Calculated properties

crystal & case & functional & minimum O–Ru bond length [Å] & maximum O–Ru bond length [Å] & bond length between surface O and adsorbate Ta [Å] \\
\hline
0.25 ML O(hcp)/Ru(0001)-(2×2) & surface O atom (bonded to 3 Ru, and to Ta of the adsorbate; 0.1 Å above the adsorbate-free surface's top heavy atom) beside intact adsorbed TaF5, adsorption density 0.99 nm⁻² & r2SCAN+rVV10 & 2.09 & 2.13 & 2.09 \\